{"formula": "Cr2AlC(0001)/LaCu2(0001) interface", "xc": "r2SCAN+rVV10", "work of interfacial separation [J/m²]": 3.76, "d_min (film–substrate) [Å]": 2.37, "contact potential difference Φ(Cr2AlC) − Φ(LaCu2) [eV]": 0.416}
{"formula": "Sn(101)/Dy2O3(110) interface", "xc": "r2SCAN+rVV10", "remark": "this method failed a lab check: work of separation", "work of interfacial separation [J/m²]": 0.911}
{"formula": "1L-MoSe2 contacted by Cr(100)", "xc": "r2SCAN+rVV10", "ideal work of separation (unrelaxed) [J/m²]": 1.91, "interface distance d [Å]": 2.35, "contact work function [eV]": 4.16, "shift of the vacuum level caused by the 2D overlayer [eV]": 0.265}
{"formula": "YMg(110)/c-BN(110) interface", "xc": "r2SCAN+rVV10", "remark": "this method failed a lab check: work of separation", "work of interfacial separation [J/m²]": 1.63}
{"formula": "UNiAs2", "sg": "P4/nmm, tetragonal", "case": "(103) face", "xc": "r2SCAN", "surface energy σ [J/m²]": 1.2}
{"formula": "NbTe2(20-1)/WB(001) interface", "xc": "r2SCAN+rVV10", "work of interfacial separation [J/m²]": 1.42, "d_min (film–substrate) [Å]": 2.77, "contact potential difference Φ(NbTe2) − Φ(WB) [eV]": 0.398}
{"formula": "ZnS(001)–TaN interface", "xc": "r2SCAN with HSE06 band edges", "remark": "this method failed a lab check: a barrier's change between two contacts on one III–V crystal; this method failed a lab check: a barrier's change between two nitrides or other such compounds on Si or Ge", "electron barrier height [eV]": 1.46, "hole barrier height [eV]": 1.90}
{"formula": "Se(10-10)/CuInS2(110) heterostructure, coincidence cell 2", "xc": "r2SCAN+rVV10 with HSE06 band edges", "VBM of Se relative to CuInS2 [eV]": 0.155, "CBM of Se relative to CuInS2 [eV]": 0.541}
{"formula": "P41212 Ti5Si4(001) on Fm-3m GeTe(100)", "xc": "r2SCAN+rVV10", "d_min (film–substrate) [Å]": 2.45, "interface dipole barrier [eV]": -0.752}
{"formula": "ZrSi2(021)/CsAu(110) interface", "xc": "r2SCAN+rVV10", "remark": "this method failed a lab check: work of separation", "work of interfacial separation [J/m²]": 1.02}
{"formula": "NiSi(001)/AlInP2(100) [zincblende (110)] interface", "xc": "r2SCAN+rVV10", "d_min (film–substrate) [Å]": 2.21, "interface dipole barrier [eV]": -0.545}
{"formula": "Hf2S(0001)/cubic TaN(100) interface, coincidence cell 2", "xc": "r2SCAN+rVV10", "work of interfacial separation [J/m²]": 4.02, "d_min (film–substrate) [Å]": 2.10, "contact potential difference Φ(Hf2S) − Φ(TaN) [eV]": 1.42}
{"formula": "Si3Ge(112) [diamond structure (110)]/Sb2Te3(0001) heterostructure", "xc": "r2SCAN+rVV10 with HSE06 band edges", "VBM of Si3Ge relative to Sb2Te3 [eV]": -0.0881, "CBM of Si3Ge relative to Sb2Te3 [eV]": 0.525}
{"formula": "junction between AlxGa1−xN (x = 0.1875) and InxGa1−xN (x = 0.125) (substrate: In0.125Ga0.875N(0001))", "xc": "HSE06+SOC", "remark": "this method failed a lab check: barrier for holes", "VBM of Al0.1875Ga0.8125N relative to In0.125Ga0.875N [eV]": -0.169}
{"formula": "amorphous Al0.6B0.4O1.5 on GaN", "xc": "dielectric-dependent PBE0", "remark": "a learned potential made the glass", "theoretical energy gap of the insulator [eV]": 8.32}
{"formula": "Zr5NbC3", "sg": "C2/m, monoclinic", "xc": "r2SCAN", "formation energy from the elements [eV per atom]": -0.6}